compound & case & method & remark & segregation energy from an interstitial site in bulk Cu (negative if bound) (most stable site) [eV] \\
\hline
H at the Σ3 symmetric tilt boundary with (112) boundary plane and [1-10] tilt axis in fcc Cu & one impurity atom per 0.63 nm² & r2SCAN meta-GGA & this method missed its lab check & -0.07 \\